Calculated properties

Calculations on wurtzite ZnO alloyed with Co at 8.33% of the cation sites (no applied stress, one SQS realization with cell contents Zn44Co4O48) with r2SCAN (remark: not checked against measurements) yield a lattice constant a of 3.236 angstrom and a cell length c of 5.212 angstrom.